Simulation summary

compound & case & theory & remark & result \\
\hline
initially bare Cu(110), then modified (added N: 5.6 per nm²) & recoil ejection of N from the surface, kick along the outward normal to the N atom, which has 4 N-Cu bonds to the surface and is outermost, 0.72 nm² cell at 0 K & RPBE on r²SCAN geometries & the same calculation in r2SCAN missed its lab check on differences between elements' cohesive energies & energy required to fully detach neutral N without re-optimisation of any atomic positions 4.73 eV \\
Si₀.₅Ge₀.₅ (100) (2×1) dimer-reconstructed surface, one H per dimer atom, with 6.5 extra O/nm² & recoil ejection of SiH from the surface, 1.22 nm² cell, 0 K, initial velocity along the outward normal given to the whole SiH unit, which is anchored by 3 Si-O bonds and whose Si sits 1.21 Å below the top atom & PBEsol on r²SCAN geometries & not checked against measurements & energy to remove a neutral SiH fragment to infinity without any relaxation 14.08 eV \\
GaN(0001), with H on three in four of the top Ga atoms & recoil ejection of GaH from the surface, kick along the outward normal to the group GaH as a whole, which has 3 Ga-N bonds to the surface and whose Ga lies 1.55 Å below the highest atom, 1.05 nm² cell at 0 K & PBEsol on r²SCAN geometries & not checked against measurements & energy to remove a neutral GaH fragment to infinity without any relaxation 7.75 eV \\
initially bare amorphous HfO₂, then with 7.5 HCl per nm² added & recoil ejection of HfCl4 from the surface, HfCl₄ kicked as a unit along the outward surface normal, shared ligands included, bound by 2 Hf-Cl and 2 Cl-Hf bonds, Hf 2.09 Å below the topmost atom, 1.19 nm² supercell, T = 0 K & DFT (r2SCAN) & not checked against measurements; a learned potential made the glass & energy to remove a neutral HfCl₄ fragment to infinity without any relaxation 4.60 eV \\
initially bare Si(100), with buckled dimers (p(2×2)), then modified (added Cl: 8.5 per nm²) & recoil ejection of Cl from the surface, kick along the outward normal to the Cl atom, which has 1 Cl-Si bond to the surface and is outermost, 1.18 nm² cell at 0 K & HSE06 on r²SCAN geometries & the same calculation in r2SCAN missed its lab check on differences between elements' cohesive energies & energy required to fully detach neutral Cl without re-optimisation of any atomic positions 4.35 eV \\
β-phase Si₃N₄(0001) with Si–H at 6.0 per nm² and NH at 6.0 per nm² & recoil ejection of N from the surface, N atom 1.01 Å below the topmost atom, with 3 N-Si bonds to the surface, recoil along the outward surface normal, 1.50 nm² cell, 0 K & RPBE on r²SCAN geometries & not checked against measurements & energy required to fully detach neutral N without re-optimisation of any atomic positions 10.47 eV \\
initially clean asymmetric-dimer Ge(100)-p(2×2) with O added to a coverage of 1.6 × 10¹⁴ atoms/cm² & recoil ejection of O from the surface, O atom 0.10 Å below the topmost atom, with 2 O-Ge bonds to the surface, recoil along the outward surface normal, 1.28 nm² cell, 0 K & PBEsol on r²SCAN geometries & the same calculation in r2SCAN missed its lab check on differences between elements' cohesive energies & energy required to fully detach neutral O without re-optimisation of any atomic positions 6.53 eV \\